DFT results

When a surface O atom (bonded to 2 Zn, and to Ga of the adsorbate; 0.1 Å above the adsorbate-free surface's top heavy atom) beside the adsorbed product of the step O-H* + O-GaMe2* → (O)2GaMe* + CH4 (earlier: GaMe3 binds at O-H and loses Me as CH4) on hydroxylated wurtzite ZnO(0001), with 5.6 bridging OH per nm² (coverage 0.92 per nm²) is calculated with r²SCAN ΔSCF on r²SCAN+rVV10 geometries (remark: its lab check passed, but had no case like this; the slab has an unscreened polarization field; the product may have lower forms), the final-state (screening) contribution to the O 1s binding energy shift from the substrate line is 0.04 eV.

When the second intermediate in the aqueous cleavage of the Ge-Ge bond of Ge(OH)2-Ge on an edge of a ten-atom cage cut from germanium and capped with H, as on a (100) face (a cluster model of germanium) by OH⁻ (3 further explicit waters, etchant at 1 mol/L, associative path; at this point: with the bond broken and a new group on the center) is calculated with B3LYP-D4/C-PCM, the distance between the central Ge and the leaving Ge is 4.365 Å.

When an O atom (bonded to 1 Ga and 3 Zn; 3.49 Å from the defect) at interstitial H (charge +1; as a hydroxyl; nearest metals Zn at 2.4 Å, Zn at 2.5 Å, Zn at 2.6 Å, Zn at 3.2 Å and Zn at 3.2 Å) in amorphous GaZnO_x (Ga/Zn = 1/2) is calculated with HSE06 on r²SCAN geometries (remark: such values missed their lab check; a learned potential made the glass), the C_Q(¹⁷O) is 3.16 MHz.

When Bi substituting for B (Bi(B)) in cubic BAs [F-43m] (overall spin moment 0 μB when the defect charge is +2, 1 μB when it is +1) is calculated with HISS (remark: such values missed their lab check), the photoluminescence linewidth at 0 K for recombination of a conduction-band electron with the defect in charge state +2 is 0.13 eV and the FWHM at 0 K of the luminescence from hole capture by a centre of charge +1 is 0.13 eV.

When Pd substituting for Ge (Pd(Ge)) in rutile GeO2 [P4_2/mnm] is calculated with HSE06, the zero-phonon transition energy for hole capture by the q = -1 defect is 2.90 eV, the Franck-Condon shift dFC for capture of a hole by a center of charge -1 is 1.00 eV, the ⟨ħω⟩ (h⁺ capture, initial q = -1) is 85 meV, the lower bound on the HR factor for hole capture at charge -1 is 11.8, the classical activation energy for non-radiative capture of a hole by the defect with charge -1 is 0.90 eV and the luminescence band maximum for radiative capture of a hole by the defect with charge -1 is 1.90 eV.

When the step edge parallel to [1-210] (vicinal tilt toward (10-10)) between (10-11) terraces of Co [P6_3/mmc] (monolayer-high step on the unreconstructed (30-32) vicinal surface, 12.5 Å wide terraces with closely spaced top two planes, PBEsol minimum-energy edge termination with 8-fold coordinated Co as its least coordinated atom) is calculated with PBEsol (remark: such dipoles came out smaller than the few measured ones), the step-induced dipole moment μ per edge repeat (μ > 0 lowers the work function) is 0.037 D.

When SiH3CH3* → CH3* + SiH3* on C54-TiSi2(111) (Si-terminated) with 5.9 I/nm² preadsorbed (supercell area of 1.36 nm²) is calculated with r²SCAN+rVV10//rev-vdW-DF2 (remark: the same calculation in rev-vdW-DF2 missed its lab check on clean surfaces' barriers; the layer has a lower arrangement that the search missed; DFT didn't follow the whole path), the activation barrier relative to the adsorbed reactant is 1.65 eV and the transition-state energy referenced to the vapor-phase reactant is 1.37 eV.

When a surface Cu atom (bonded to H and O; 1.1 Å below the adsorbate-free surface's top heavy atom; one of 3 alike) beside reacted trisilylamine (split into H8NSi3 (on Cu and O) and H (on Cu)) on bare Cu2O(111) (coverage 0.81 per nm²) is calculated with PBEsol ΔSCF on r²SCAN+rVV10 geometries (remark: its lab check passed, but had no case like this; another termination may be more stable; the surface is metastable, as it has a lower form; other products may be lower; less sure for a transition metal in a compound), the Cu 2p3/2 CLS relative to the substrate component is 0.60 eV.

When planar-constrained hexagonal h-AlN with 16.7% of the cations replaced by Ca and 16.7% by Zr (on a wurtzite-phase (0001) template at +2% epitaxial strain, single quasirandom Al32Ca8Zr8N48 supercell) is calculated with PBEsol (remark: not checked against measurements), the cell length a is 3.376 Å and the lattice parameter c is 4.538 Å.

We ran r²SCAN on HSE06 geometries on a Mg–F defect pair (Mg(Al)–F(O)) in alpha-Al2O3 (charge -1, spin 1/2, about C1 symmetry, nucleus: F with 1 Al at 1.73 Å and 1 Mg at 1.94 Å, part of the defect, 2.62 Å from the atom with the most spin) (remark: this charge is never the stable one) and found that its N↑ − N↓ in the atom's Voronoi cell is 0.161 electrons.

We ran PBEsol on Ni/Ru(0001) (single adatom, 1.5% biaxial tensile strain) (remark: the same calculation in r2SCAN+rVV10 missed its lab check on metal adatoms) and found that its Eb of the adatom relative to the free atom (negative = bound) is -4.809 eV.

We ran r2SCAN on the polar orthorhombic Pca21 phase of ZrO2 codoped with nitrogen on 3.12% and fluorine on 3.12% of the anion sites (uniform switching with interconversion of polar and spacer layers, Zr32O60N2F2 supercell, no external stress) (remark: the same calculation in r2SCAN+rVV10 missed its lab check; real films switch at far lower fields) and found that its intrinsic Ec from the steepest slope of the path (forward) is 11.4 MV/cm and its theoretical intrinsic coercivity from the steepest slope of the polarization-reversal path, backward is 5.4 MV/cm.

We ran PBEsol on polar orthorhombic (Pca21) Hf0.75Zr0.25O2 with Si on 3.12% of the cation sites (stress-free, one quasi-random Hf23Zr8SiO64 cell, uniform polarization reversal with oxygen crossing the cation planes, through Pbcm) (remark: not checked against measurements) and found that its transition-state energy for polarization switching, relative to the initial polar state is 165.3 meV per formula unit, its relative energy of the reversed state (initial state = 0, dopants not redistributed) is -0.9 meV per formula unit and its half of the polarisation reversal 2P_s along the c-axis is 72.7 μC/cm2.

When Cl on P's site in zinc-blende GaP [F-43m] (net spin 0 μB at charge +2 and 1 μB at charge +1) is calculated with DD-r²SCAN (remark: one charge is never the lowest (negative U)), the transition level ε(2+/+) measured from the VBM is 1.66 eV and the transition level ε(2+/+) measured down from the CBM is 0.69 eV.

We ran r²SCAN on HSE06 geometries on Rh substituting for Si (Rh(Si)) in 4H-SiC (4H polytype, charge -1, spin 1, on the hexagonal site of Si, about Cs symmetry, nucleus: Si with 4 C at 1.84 to 1.90 Å, 3.1 Å from the atom with the most spin, mean of 2 alike) (remark: the ground state is unsure) and found that its N↑ − N↓ in the atom's Voronoi cell is 0.031 electrons.

When Ca on Al's site in ScAl7N8 [Cm] (an ordered alloy, on the 2a site with 4 N neighbours at a mean 1.91 Å) is calculated with DD-RSH-CAM (remark: this charge state isn't settled), the shortest Ca–N bond length, q = +3 is 2.15 Å, the displacement of Ca from the lattice site in charge state +3 is 0.36 Å, the shortest Ca–N bond length, q = +1 is 2.16 Å, the displacement of Ca from the lattice site in charge state +1 is 0.10 Å, the shortest Ca–N bond length, q = 0 is 2.17 Å and the displacement of Ca from the lattice site in charge state 0 is 0.09 Å.